Simulation summary

| formula | space group | system | theory | result |
|---|---|---|---|---|
| alpha-TeO2 | P41212 | +2.4% uniaxial strain along [100] | r²SCAN+rVV10 | strain energy -0.070 meV/atom; stress along the uniaxial loading direction (positive for tension) 0.086 GPa |
| orthorhombic NaBiHf₂O₆ | Imm2, orthorhombic | uniaxial strain ∥ [001]: -2% | MACE-MPA-0 (machine-learned potential) | strain energy 2.788 meV/atom; stress along the uniaxial loading direction (positive for tension) -3.284 GPa |
| monoclinic Mg₂CdHgSe₄ | Pm, monoclinic | +1% equibiaxial strain in (100) | MACE-MPA-0 (machine-learned potential) | strain energy 0.989 meV/atom; avg. in-plane stress (+ = tension) 0.519 GPa |
| BiCuO4 | Cmmm | +1% biaxial strain in the (001) plane | PET-OMat-S (machine-learned potential) | strain energy 1.408 meV/atom; avg. in-plane stress (+ = tension) 1.827 GPa |
| rhombohedral ordered Mg₀.₅Cd₀.₅S | R3m, rhombohedral | +1.5% equibiaxial strain in (0001), other strain components zero | PBEsol+D3(BJ) | strain energy 4.615 meV/atom; avg. in-plane stress (+ = tension) 2.047 GPa |
| orthorhombic La₄Se₃O₄ | Amm2, orthorhombic | -2.4% equibiaxial strain in (010), other strain components zero | LDA | strain energy 15.42 meV/atom; avg. in-plane stress (+ = tension) -5.387 GPa |
| orthorhombic ordered Sc₀.₅In₀.₅N | Pmmn, orthorhombic | uniaxially strained by -3% along [001], zero transverse strain | r²SCAN | strain energy 13.82 meV/atom; stress along the uniaxial loading direction (positive for tension) -12.15 GPa |
| delafossite copper aluminum oxide | R3̄m, rhombohedral | uniaxial strain ∥ [0001]: +1% | AM05 | strain energy 1.484 meV/atom; stress along the uniaxial loading direction (positive for tension) 5.157 GPa |